Computed values

AuAl2 (space group Fm-3m), Cl trapped at a vacancy of Au, Cl next to 8 Al, including the vacancy's formation, Cl taken from Cl2 gas, removed Au referred to the pure element by PBEsol on rescaled r2SCAN geometries (remark: not checked against measurements; it has a very soft mode at the vacancy, so its vibrations are rough) => ZPE-corrected solution energy (ZPE from r2SCAN) 2.50 eV